Calculated properties

1. SrSe2 in Pnma: r2SCAN+rVV10 bulk modulus K 52 GPa